Calculations on the (Be(Al) + V(As)) complex in AlAs (charge state 0) with r²SCAN (remark: the vacancy's electrons may be shared out unevenly) yield an average net Bader charge of 3 arsenic atoms at a distance of 2.8 Å from the defect centre of -2.05 e, an average net Bader charge of 3 aluminum atoms at a distance of 3.1 Å from the defect centre of 1.47 e, an average net Bader charge of 6 arsenic atoms at a distance of 4.2 Å from the defect centre of -1.96 e and an average net Bader charge of 3 aluminum atoms at a distance of 4.8 Å from the defect centre of 1.99 e.

With LC-ωPBE-D3(BJ)/SMD//B3LYP-D4, we obtain for F⁻ attack on a Ti(OH)2F-OTi(OH)3 cluster representing TiO2 with Ti–O bond rupture in aqueous medium (+3 explicit H₂O, c(etchant) = 1 mol/L, metal first coordinates the entering group, alternative to the most favorable path found) (remark: this method missed its lab check; the metal has fewer neighbors than in many solids, so may react far more easily than its film; the metal may hold too few waters; ωB97M-V's barriers on metals are below measured ones; forms with a further bridge, which can be much lower, were left out) a Δ‡G at 25 °C (greatest increase from the reactants or any preceding local minimum) of 55.2 kJ mol⁻¹.

Calculations on the ligand transfer F* + SiCl4 → Cl* + SiFCl3, which hands Cl to a top Li atom (originally bonded to 5 F) on LiF(100) (1.18 nm² cell) with transition-state theory on rev-vdW-DF2//r2SCAN+rVV10 (remark: r2SCAN+rVV10 missed its lab check on barriers; a higher saddle may lie on the way; a lower path may exist; the saddle covers only a later part of the step) yield a log10 of the rate per empty site in s⁻¹ for gas-phase reactant at 1 Torr crossing the barrier at 150 °C of -7.9, a log10 of the rate per empty site in s⁻¹ for gas-phase reactant at 1 Torr crossing the barrier at 250 °C of -6.2, a log10 of the rate per empty site in s⁻¹ for gas-phase reactant at 1 Torr crossing the barrier at 350 °C of -4.9, a log10 of the kinetic constant in s⁻¹ for the adsorbed molecule passing over the barrier at 150 °C of 0.0, a log10 of the kinetic constant in s⁻¹ for the adsorbed molecule passing over the barrier at 250 °C of 2.3 and a log10 of the kinetic constant in s⁻¹ for the adsorbed molecule passing over the barrier at 350 °C of 3.8.

Calculations on the reaction 1/2 Cl2(g) → Cl(surface) on Si(111) slab with Cl surface coverage of 5.2 atoms per square nanometre, built from the bare (2×2) surface with adatoms and rest atoms (1.53 nm² surface cell) with HSE06//r2SCAN+rVV10 (remark: r2SCAN+rVV10 missed its lab check on metals; a rebuilt layer, which a real surface needn't reach) yield a mean ΔE_rxn from zero up to this coverage of -2.59 eV and an average ΔE of reaction over the coverage range from 3.9 per nm² to the present coverage of -2.29 eV.

With r2SCAN + transition-state theory, we obtain for interstitial H in a non-crystalline In-Ga-Zn mixed oxide (In:Ga:Zn = 2:2:1 by moles of metal) (remark: a learned potential made the glass; the activation energy is too high, to judge by measurements) a standard deviation over samples of the activation energy of the defect's diffusivity at charge +1, 100 to 400 °C of 0.11 eV.

With r²SCAN, we obtain for an O atom (bonded to 1 Ga and 2 Zn at 1.82 to 1.98 Å) in amorphous Ga-Zn oxide (Ga:Zn = 1:2) (defect-free, quenched sample 6) (remark: such values missed their lab check; a learned potential made the glass; the sign means little, as η is near 1) a ¹⁷O NMR quadrupolar coupling parameter C_Q of 4.99 MHz and an asymmetry parameter of the nuclear quadrupole interaction of 0.97.

With HISS, we obtain for interstitial H near the Al2SiO5/GaN(0001) interface (2.4 Å into the GaN from interface 2, the N face, (000-1), of GaN against Al2SiO5, bonded to 1 Ga + 1 N at charge +1, bonded to 2 Ga at charge -1) (remark: one site in one model; shallow levels aren't counted) a charge state with minimum formation energy at the GaN VBM of 1 e and a stable charge state at the CBM of GaN of -1 e.

Calculations on InAlP2:Mg (P-4m2, [Mg] = 3.4×10²⁰ cm⁻³, 3.12% of Al sites) (ordered alloy, neutral dopants in a periodic supercell, undoped r2SCAN lattice parameters, without SOC) with TASK on r2SCAN geometries (remark: not checked against measurements) yield an energy of the conduction-band valley at fractional position 0.21 along the Γ→Z line relative to the conduction-band minimum, undoped host of 0.109 eV, a change in the conduction valley energy at 0.21 of the Γ→Z path relative to the band edge due to doping of 0.000 eV, an energy of the R conduction valley above the CBM, undoped host of 0.103 eV and a change on doping in the energy of the conduction valley at R relative to the band edge of -0.008 eV.

Calculations on V solute in Al3Ni2 (P-3m1, #164) (element-rich limits at μ_i = μ_i(pure element) or where a vacancy formation energy reaches zero, other compounds neglected) with RPBE on r2SCAN geometries (remark: the same calculation in r2SCAN missed its lab check; this route is in doubt) yield an equilibrium activation energy for diffusion by the Ni vacancy mechanism, relative to its most stable site (Ni-rich limit) of 5.56 eV, an equilibrium E_a for Al-vacancy-assisted diffusion from the ground-state site, Ni-rich of 2.32 eV, an equilibrium E_a for Ni-vacancy-assisted diffusion from the ground-state site, Al-rich of 1.99 eV and an equilibrium activation energy for diffusion by the Al vacancy mechanism, relative to its most stable site (Al-rich limit) of 3.72 eV.

Calculations on the P(i) defect in MgO (charge state -1, free-carrier scattering neglected) with PBEsol (partly with r2SCAN force constants) + T-matrix and Boltzmann transport (remark: the same calculation in r2SCAN missed its lab check on dopants that give free carriers; the defect's scattering is probably a little low) yield a defect concentration for a 10% reduction in lattice thermal conductivity at 300 K of 1.1e+19 cm⁻³ and a defect concentration for a 50% reduction in lattice thermal conductivity at 300 K of 1.5e+20 cm⁻³.

Calculations on the reaction Ca-O + H2 → Ca-H + H-O of one molecule with one Ca-O bond in glassy CaMgSi2O6 (at one 2.45 Å bond picked for a low product, with the attacked Ca bonded to 5 O, and the leaving O to 1 Si, 1 Mg and 1 Ca at angles of 98° and 137° to the bond, with the molecule beside it, before it reacts) with r2SCAN+rVV10 (remark: a learned potential made the glass; other bonds change too) yield a Bader charge on the attacked Ca atom of 1.65 e, a Bader charge q(O) of the leaving atom of -1.62 e, a Bader charge q of the attacking H from the incoming molecule of -0.06 e and a net Bader charge on the transferring H of 0.04 e.

Calculations on SiH2I2/β-Si3N4(0001) (clean surface) (coverage 0.67 per nm², reacted: split into SiH2I (on N and Si) and I (on Si), 1 I-Si bond opened) with r2SCAN+rVV10 (remark: not checked against measurements; the surface is metastable, as it has a lower form; other products may be lower) yield a reactive adsorption energy from the gas (negative if exothermic) of -3.84 eV.

Calculations on polar orthorhombic (Pca21) HfO2 with Ho on 18.8% of the cation sites and compensating vacancies on 4.69% of the O sites (stress-free, Hf26Ho6O61 SQS supercell, one configuration) with GGA-PBEsol (remark: not checked against measurements; the polar phase is strongly distorted) yield a bulk modulus K (VRH) of 203 GPa and a polycrystalline shear modulus in the Hill approximation of 86 GPa.

With HSE06-D3(BJ)//r2SCAN+rVV10, we obtain for the reaction Sn-O-H* + SiMe3(NMe2) → Sn-O-SiMe3* + HNMe2 (next cycle's ligand exchange; following O-H* + SnCl4 → O-SnCl3* + HCl and then O-SnCl3* + H2O → O-SnCl2(OH)* + HCl and then O-SnCl2(OH)* + H2O → O-SnCl(OH)2* + HCl and then O-SnCl(OH)2* + H2O → O-Sn(OH)3* + HCl; the grafted Sn is bonded to one O and one OH of the surface) on α-cristobalite SiO2(101) with a single-silanol density of 4.9 nm⁻² (1.63 nm² supercell) (remark: r2SCAN+rVV10 missed its lab check on barriers; a barrierless path may exist; a higher saddle may lie on the way; the reference surface relaxed to a lower form; the saddle covers only a later part of the step; the saddle covers only part of the step; the starting fragment isn't quite the equation's) a reverse barrier from the adsorbed products of 0.82 eV.

Calculations on the (C(O) + Nb(Hf)) complex in monoclinic HfO2 (charge state 0, total spin 1/2, O site with CN = 4 (avg. O–Hf 2.20 Å), point group ≈ C1) with PBEsol on HSE06 geometries (remark: this charge is never the stable one) yield a net spin magnetization summed over all C sites of 0.62 electrons, a net spin magnetization summed over all Hf sites of 0.11 electrons, a net spin magnetization summed over all Nb sites of 0.00 electrons and a net spin magnetization summed over all O sites of 0.27 electrons.

With LAK on r2SCAN geometries, we obtain for an O atom (bonded to 3 Ga; 2.74 Å from the defect) at interstitial H (charge -1; as a hydroxyl; nearest metals Ga at 2.4 Å, Ga at 2.7 Å, Ga at 2.7 Å, Zn at 2.7 Å and Zn at 2.7 Å) in amorphous In-Ga-Zn oxide (In:Ga:Zn = 1:3:2) (remark: such values missed their lab check; a learned potential made the glass; metals trap two of the electrons, and in HSE06 such forms are almost never as stable as charge +1; includes a lasting rearrangement of the glass) a ¹⁷O NMR quadrupolar coupling parameter C_Q of 6.09 MHz.

With HISS, we obtain for a near-interface V_P-F defect in an Al2O3/In-terminated InP(001) stack (distance into InP from interface 1: 2.0 Å (upper cation-terminated (001) face of InP, Al2O3 overlayer)) (remark: one site in one model; includes a wider rearrangement of the stack; its depth differs with its charge; the same calculation in HSE06 missed its lab check) an E(+2/0) − E_V, with E_V of InP of 0.62 eV.

With r2SCAN+rVV10 on r2SCAN geometries, we obtain for interstitial Ir in amorphous Sc2O3 (charge q = +3, E_F − E_VBM = E_g/2, mean of the per-cell minimum-energy sites) (remark: not checked against measurements; a learned potential made the glass) a solution energy relative to bulk Ir of 3.46 eV and a solution energy relative to a free Ir atom of -4.12 eV.

With r²SCAN, we obtain for migration of Re atoms through the bulk molybdenum lattice (remark: this method missed its lab check) an activation energy for migration of the Re–vacancy pair on Mo sites of 1.68 eV.

With HSE, we obtain for Pd on Zn's site in wurtzite ZnO (P63mc) (charge -1, spin 1/2, about Cs symmetry, nucleus: O with 3 Zn at 1.90 to 1.95 Å and 1 Pd at 2.11 Å, 2.11 Å from the atom with the most spin, mean of 2 alike) a ¹⁷O principal hyperfine coupling constant (smallest in magnitude) of 0.50 MHz, a ¹⁷O A-tensor eigenvalue of intermediate magnitude of -0.96 MHz, a ¹⁷O A-tensor eigenvalue of largest magnitude of -27.8 MHz and a core-polarization contribution to the ¹⁷O isotropic hyperfine coupling constant of 6.14 MHz.

With r²SCAN, we obtain for an O atom (bonded to 3 In and 1 Ga; 3.37 Å from the defect) at an O vacancy holding two H (charge +2; as one H on metal and a hydroxyl; the missing O was bonded to 4 In; nearest metals In at 2.1 Å, In at 2.3 Å, In at 2.5 Å, In at 2.6 Å and Ga at 3.3 Å) in amorphous In-Ga-Zn oxide (In:Ga:Zn = 4:1:1) (remark: such values missed their lab check; a learned potential made the glass) a ¹⁷O NMR quadrupolar coupling parameter C_Q of -2.54 MHz and an asymmetry parameter of the nuclear quadrupole interaction of 0.71.

With r2SCAN molecular dynamics, we obtain for the recoil ejection of SiO from the surface of Si0.5Ge0.5(100) (2×1), H-capped on every dimer atom, with 6.5 nm⁻² of extra O added (kick along the outward normal to the group SiO as a whole with ligands that it shared with its neighbours, which has 2 Si-Si, 1 Si-Ge and 1 O-Si bonds to the surface and whose Si lies 3.56 Å below the highest atom, 1.22 nm² cell at 0 K, one trajectory after a recoil of 11.18 eV) a maximum atomic displacement in the slab as the SiO clears the surface of 2.22 Å.

With HSE, we obtain for interstitial H near the interface of amorphous Al2O3 on ZnO(11-20) (in ZnO, 0.8 Å from interface 1, +1 charge state attached to 1 O, -1 charge state attached to 2 Zn) (remark: one site in one model) a total spin magnetic moment (q = 0) of 1 Bohr magnetons, a nearest-neighbor distance of the H atom, to Zn, charge state 0 of 1.866 Å, a Q(H) from IAO analysis, charge state 0 of -0.11 e and a largest atomic Hirshfeld spin population, on H, charge state 0 of 0.26 Bohr magnetons.

With PBEsol ΔSCF on r2SCAN+rVV10 geometries, we obtain for a surface O atom (bonded to 2 Al; 2.8 Å below the adsorbate-free surface's top heavy atom) beside reacted acetylacetone (enol) (split into C5H7O2 (on Al) and H (on O)) on bare amorphous Al2O3 (coverage 0.90 per nm²) (remark: one small patch, and a learned potential made the glass; other products may be lower) an O 1s BE (vs. E_vac of the adsorbate-free surface, one-point calibration to experiment) of 536.20 eV and an oxygen 1s core-electron binding energy shift (ΔCEBE) from the same level in the substrate of -0.69 eV.

With HSE06 on r2SCAN geometries, we obtain for an O atom (bonded to 1 In and 2 Ga at 1.83 to 2.16 Å) in amorphous In-Ga oxide (In:Ga = 1:1) (defect-free, quenched sample 8) (remark: such values missed their lab check; a learned potential made the glass) a ¹⁷O NMR quadrupolar coupling parameter C_Q of 5.34 MHz.

With PBEsol on HSE06 geometries, we obtain for the Zn(C) defect in cubic diamond (C) (charge -1, spin 1/2, about C3v symmetry, nucleus: Zn with 4 C at 1.78 to 1.85 Å, part of the defect, 1.85 Å from the atom with the most spin) (remark: a mean over unlike nuclei or directions) a zinc-67 nuclear quadrupole coupling constant (NQCC) of 79.7 MHz and an integrated spin magnetization in the atom's Voronoi volume of 0.141 electrons.

With HSE06 on r2SCAN geometries, we obtain for an O atom (bonded to 2 Ga and 1 Zn; 3.19 Å from the defect) at an O vacancy with one H 2.2 Å away (charge -1; as H on metal; the missing O was bonded to 1 Ga and 3 Zn; the metals nearest to the vacant site are Zn at 1.5 Å, Zn at 1.9 Å, Zn at 2.1 Å, Ga at 2.3 Å and Ga at 3.4 Å) in a-Ga-Zn-O (cation ratio Ga:Zn = 1:1) (remark: such values missed their lab check; a learned potential made the glass; the structure isn't a minimum in HSE06; metals trap two of the electrons) a ¹⁷O NMR quadrupolar coupling parameter C_Q of 5.49 MHz.

Calculations on the reaction Si-CH3 + CH3OH → Si-OCH3 + CH4 of one molecule with one Si-CH3 bond in Si30C10O55H30 model of organosilicate glass (SiCOH) with a methyl-to-silicon ratio of 1:3 (a single typical 1.84 Å bond between the attacked Si (bound to 3 O, 1 C) and the leaving C (bound to 3 H, 1 Si, angles to the bond 109°, 111°, 112°)) with r2SCAN on r2SCAN+rVV10 geometries (remark: the same calculation in r2SCAN+rVV10 missed its lab check on reaction energies; the glass is a bond-switching model) yield a net reaction energy (zero at infinitely separated molecule and glass, byproduct evolved as free gas, exothermic negative) of -1.21 eV.

Calculations on a Si adatom on Pd(100) with transition-state theory on r2SCAN+rVV10 with PBEsol's prefactor (remark: this method missed its lab check on barriers; the slab's magnetism may be an artefact) yield a surface-diffusion hop rate per path, lowest-barrier direction, 25 °C of 1.5e-16 s⁻¹, a surface-diffusion hop rate per path, lowest-barrier direction, 100 °C of 9e-11 s⁻¹, a surface-diffusion hop rate per path, lowest-barrier direction, 250 °C of 0.00035 s⁻¹ and a surface-diffusion hop rate per path, lowest-barrier direction, 400 °C of 1.6 s⁻¹.

With r²SCAN, we obtain for the (P(Ge) + Y(Ge)) complex in quartz-type GeO2 (charge 0, atom: O with 1 P at 1.49 Å and 1 Y at 2.20 Å, 1.5 Å from the defect) a QTAIM atomic charge of O in the ground state of -1.51 e and a Bader charge difference Δq of O (defective minus pristine crystal) of -0.25 e.

Calculations on aniline adsorbed on bare GaSb(110) (coverage 0.63 per nm², intact) with ωB97M-V//r2SCAN+rVV10 (remark: the same calculation in r2SCAN+rVV10 missed its lab check) yield an energy of adsorption, negative when adsorption is favorable of -1.33 eV.

With r²SCAN, we obtain for the Rh(Ni) defect in Ni3Si (Pm-3m, #221) a net Bader charge of rhodium of -0.67 e, a Rh site moment, m(Rh) of 0.05 Bohr magnetons, a V_rel of 4.7 Å³, a minimum Rh-Si distance of 2.47 Å and a minimum Rh-Ni distance of 2.51 Å.